{"compound": "MgCr2S4", "space_group": "Fd-3m", "method": "r2SCAN", "ΔH_f [eV atom⁻¹]": -1.25}
{"compound": "ScVO3", "space_group": "Pnma", "method": "r2SCAN+U", "theoretical density [g/cm^3]": 4.62, "energy above the convex hull of competing phases [meV atom⁻¹]": 35}